DFT results

Task: estimate the PBE result for hcp magnesium metal (pressurized to 1 GPa).
Answer: relative volume change -2.607 %